r²SCAN ΔSCF on r²SCAN+rVV10 geometries predicts that a surface Ga atom (bonded to 3 O, and to N of the adsorbate; 1.0 Å below the adsorbate-free surface's top heavy atom) beside reacted Zr(NMe2)4 (turned into C8H25N4Zr (with H from the slab, on Ga and O)) on amorphous InGaZnO4 with 6.9 OH per nm² (coverage 0.86 per nm²) (remark: its lab check passed, but had no case like this; one small patch, and a learned potential made the glass; the surface is metastable, as it has a lower form; other products may be lower) has a Ga 2p3/2 core-level shift with respect to the substrate line of 0.20 eV, an initial-state contribution to the substrate-referenced gallium 2p3/2 binding-energy shift of 0.04 eV and a final-state (screening) contribution to the Ga 2p3/2 binding energy shift from the substrate line of 0.16 eV.
PBEsol ΔSCF on r²SCAN+rVV10 geometries gives a surface Ga atom (bonded to 3 N, and to O of the adsorbate; 0.1 Å below the adsorbate-free surface's top heavy atom) beside reacted MoO2Cl2 (split into ClMoO2 (on Ga and N) and Cl (on Ga)) on clean GaN(10-10) (coverage 1.01 per nm²) (remark: its lab check passed, but had no case like this; other products may be lower) a Ga 2p3/2 core-level shift with respect to the substrate line of 0.23 eV.
r²SCAN ΔSCF on r²SCAN+rVV10 geometries predicts that a surface Ga atom (bonded to 3 As, and to C of the adsorbate; 0.1 Å below the adsorbate-free surface's top heavy atom) beside reacted InMe3 (split into C2H6In (on As) and CH3 (on Ga)) on clean GaAs(110) (coverage 0.74 per nm²) (remark: its lab check passed, but had no case like this; other products may be lower) has a Ga 2p3/2 core-level shift with respect to the substrate line of -0.42 eV, an initial-state contribution to the substrate-referenced gallium 2p3/2 binding-energy shift of -0.71 eV and a final-state (screening) contribution to the Ga 2p3/2 binding energy shift from the substrate line of 0.29 eV.